DFT results

Within r2SCAN, Ba<sub>5</sub>In<sub>2</sub>Ga (Pbam, no. 55) is found to have a number of 5p electrons per barium atom in filled states of 6.0, an occupied Ba 5p band center relative to the Fermi level of -14.24 eV, a number of 5s electrons per indium atom in filled states of 1.7, an occupied In 5s band center relative to the Fermi level of -4.88 eV, a number of 5p electrons per indium atom in filled states of 3.0 and an occupied In 5p band center relative to the Fermi level of -0.81 eV.
Within r2SCAN, Bi<sub>3</sub>SnO<sub>7</sub> (C222<sub>1</sub>, no. 20) is found to have a number of 6s electrons per bismuth atom in filled states of 1.7, a DOS-weighted average of E − E<sub>VBM</sub> over occupied Bi 6s states of -8.58 eV, a number of 6p electrons per bismuth atom in filled states of 1.3, a DOS-weighted average of E − E<sub>VBM</sub> over occupied Bi 6p states of -4.17 eV, a number of 5s electrons per tin atom in filled states of 0.6 and a DOS-weighted average of E − E<sub>VBM</sub> over occupied Sn 5s states of -6.77 eV.
Cs<sub>3</sub>PuO<sub>4</sub>(OH)<sub>2</sub>·H<sub>2</sub>O (P2<sub>1</sub>/c, no. 14) was studied in r²SCAN+U, where its number of 5p electrons per cesium atom in filled states equals 5.9, its DOS-weighted average of E − E<sub>VBM</sub> over occupied Cs 5p states equals -6.67 eV, its number of 6d electrons per plutonium atom in filled states equals 1.7, its DOS-weighted average of E − E<sub>VBM</sub> over occupied Pu 6d states equals -3.16 eV, its number of 5f electrons per plutonium atom in filled states equals 4.8 and its DOS-weighted average of E − E<sub>VBM</sub> over occupied Pu 5f states equals -1.47 eV.
Mn<sub>5</sub>Fe(PO<sub>4</sub>)<sub>6</sub> (P1, no. 1) was studied in r²SCAN+U, where its number of 3d electrons per manganese atom in filled states equals 4.9, its DOS-weighted average of E − E<sub>VBM</sub> over occupied Mn 3d states equals -3.62 eV, its number of 3d electrons per iron atom in filled states equals 5.6, its DOS-weighted average of E − E<sub>VBM</sub> over occupied Fe 3d states equals -6.38 eV, its number of 3p electrons per phosphorus atom in filled states equals 1.0 and its DOS-weighted average of E − E<sub>VBM</sub> over occupied P 3p states equals -5.96 eV.
Within r²SCAN+rVV10, C<sub>18</sub>H<sub>14</sub>FN<sub>3</sub>O<sub>2</sub>S<sub>2</sub> (P-1, no. 2) is found to have a number of 2p electrons per carbon atom in filled states of 2.7, a DOS-weighted average of E − E<sub>VBM</sub> over occupied C 2p states of -5.45 eV, a number of 1s electrons per hydrogen atom in filled states of 0.7, a DOS-weighted average of E − E<sub>VBM</sub> over occupied H 1s states of -6.08 eV, a number of 2p electrons per oxygen atom in filled states of 4.4 and a DOS-weighted average of E − E<sub>VBM</sub> over occupied O 2p states of -4.60 eV.
Within r2SCAN, Hf<sub>2</sub>Co<sub>2</sub>Ag (P4/mbm, no. 127) is found to have a number of 5d electrons per hafnium atom in filled states of 3.2, an occupied Hf 5d band center relative to the Fermi level of -2.41 eV, a number of 3d electrons per cobalt atom in filled states of 7.8, an occupied Co 3d band center relative to the Fermi level of -2.23 eV, a number of 4d electrons per silver atom in filled states of 9.7 and an occupied Ag 4d band center relative to the Fermi level of -5.37 eV.
Within r2SCAN, Tl3BiSc2S6 (C2/m) is found to have a number of 3d electrons per scandium atom in filled states of 1.6, a number of 3p electrons per sulfur atom in filled states of 4.8 and a DOS-weighted average of E − E<sub>VBM</sub> over occupied S 3p states of -2.72 eV.
Cs3BaCa2I9 (P-3m1) was studied in r²SCAN+rVV10, where its number of 5p electrons per cesium atom in filled states equals 6.0, its DOS-weighted average of E − E<sub>VBM</sub> over occupied Cs 5p states equals -7.60 eV, its number of 5p electrons per barium atom in filled states equals 6.0, its DOS-weighted average of E − E<sub>VBM</sub> over occupied Ba 5p states equals -11.99 eV, its number of 5p electrons per iodine atom in filled states equals 5.7 and its DOS-weighted average of E − E<sub>VBM</sub> over occupied I 5p states equals -1.06 eV.
Within r2SCAN, Y<sub>3</sub>In<sub>3</sub>Al<sub>2</sub> (Cmcm, no. 63) is found to have a number of 4d electrons per yttrium atom in filled states of 2.1, an occupied Y 4d band center relative to the Fermi level of -1.69 eV, a number of 5s electrons per indium atom in filled states of 1.0, an occupied In 5s band center relative to the Fermi level of -6.05 eV, a number of 5p electrons per indium atom in filled states of 2.3 and an occupied In 5p band center relative to the Fermi level of -2.56 eV.
BaAl2Te4 (I422) was studied in r²SCAN+rVV10, where its number of 5p electrons per barium atom in filled states equals 6.0, its DOS-weighted average of E − E<sub>VBM</sub> over occupied Ba 5p states equals -13.00 eV, its number of 3p electrons per aluminum atom in filled states equals 1.8, its number of 5s electrons per tellurium atom in filled states equals 1.7, its DOS-weighted average of E − E<sub>VBM</sub> over occupied Te 5s states equals -10.28 eV and its number of 5p electrons per tellurium atom in filled states equals 4.7.
CaAlIrO6 (P-31c) was studied in r2SCAN, where its number of 3p electrons per aluminum atom in filled states equals 0.6, its occupied Al 3p band center relative to the Fermi level equals -4.55 eV, its number of 5d electrons per iridium atom in filled states equals 5.9, its occupied Ir 5d band center relative to the Fermi level equals -5.55 eV, its number of 2p electrons per oxygen atom in filled states equals 4.9 and its occupied O 2p band center relative to the Fermi level equals -3.08 eV.
CaMgAgAu (F-43m, no. 216) was studied in r2SCAN, where its number of 4d electrons per silver atom in filled states equals 9.9, its occupied Ag 4d band center relative to the Fermi level equals -5.15 eV, its number of 5d electrons per gold atom in filled states equals 9.8 and its occupied Au 5d band center relative to the Fermi level equals -4.68 eV.